First-principles data

At the WC level, MgCo6GaC2 [Fm-3m] (spin-unpolarized) (remark: doubtful: it includes the strain energy of another functional's geometry) shows an energy relative to the ferromagnetic start of 1.06 meV per Co atom.

According to r2SCAN-L, AgScSiSe4 [I-4] has a formation energy of -0.8 eV/atom.

According to HSE12, Bi7SbSe12 [Pm] has a theoretical smallest direct gap of 1.751 eV.

At the SCAN+rVV10 level, Ni6InSb [P4/mmm] shows a density of states within about 0.2 eV of the Fermi level of 0.705 states/eV per atom.

According to r²SCAN, In3BN2P2 [P3m1] (ε_biax = -3.6% in the (0001) plane, all other strains zero) has a mean distance to the nearest neighbour of 2.011 Å, a shortest distance from In to its first shell of neighbours of 2.094 Å and a longest distance from In to its first shell of neighbours of 2.151 Å.

According to rSCAN, AlPSnS [P3m1] has a hole mass (harmonic mean over directions) of 0.496 m_e.

According to GGA-PBEsol, WC-type TaN (ε_biax = -3.6% in the (10-10) plane, all other strains zero) has a theoretical band gap of 0.0 eV. Experimentally, unstrained TaN (ε, hexagonal, P-62m) has a band gap of 0 eV (a metal, no gap).

At the r2SCAN+SOC level, Hf2Nb2WC5 [R3m] (+1.6% biaxial strain in the (0001) plane, other dimensions held) shows a theoretical band gap of 0.0 eV.

At the LDA level, 1T-TiSe2 ([1-100] axis strained by +1.5%, remaining dimensions unchanged) shows a density of states within about 0.2 eV of the Fermi level of 0.342 states/eV per atom and a mean Fermi velocity of 3.428 10⁵ m/s.

According to r²SCAN, Pd2Ni [P-3m1] has a reflectance at 589 nm of 67.70 %, a refractive index at 589 nm of 2.570, an extinction coefficient at 589 nm of 4.368, a refractive index at 193 nm of 0.910 and an extinction coefficient at 193 nm of 1.636.

According to GGA-PBEsol, CaLu3Se4 [Cmmm] has a density of states within about 0.2 eV of the Fermi level of 0.412 states/eV per atom, a shear modulus (Hill average) of 41.54 GPa, a Young's modulus (Hill average) of 106.6 GPa, a Poisson's ratio (Hill average) of 0.283, a longitudinal speed of sound in a polycrystal of 4.072 km/s and a transverse speed of sound in a polycrystal of 2.239 km/s.

At the r²SCAN level, a sheet of ScTeCl shows a mean distance to the nearest neighbour of 2.748 Å, a height between the outermost atoms of 3.135 Å, a lattice constant a of 3.944 Å and a mean distance from the Sc site to its 6 nearest neighbours of 2.766 Å.

At the vdW-DF2 level, Ba2Sr2SnS5 [P1] (50% unlike-species pairs, P1 ordering) (remark: doubtful: it includes the strain energy of another functional's geometry) shows an energy relative to the Cm order of -6.973 meV/atom.

At the MACE-MPA-0 (machine-learned potential) level, HfNbCS [P3m1] shows a formation energy of -1.1 eV/atom.

At the GAM level, CsAg2TlSe2 [P-3m1] shows an elastic constant C13 of 11.44 GPa, an elastic constant C33 of 27.95 GPa, an elastic constant C44 of 8.84 GPa, a Poisson's ratio (Hill average) of 0.287, a longitudinal speed of sound in a polycrystal of 2.535 km/s and a transverse speed of sound in a polycrystal of 1.386 km/s.

At the r²SCAN level, ordered In0.5Ga0.5S0.5Se0.5 [Pmn21] ((001) in-plane biaxial strain of -1%) shows a hole mass (harmonic mean over directions) of 0.656 m_e, an energy relative to the unstrained cell of 1.113 meV/atom and a mean in-plane stress, positive in tension of -0.619 GPa.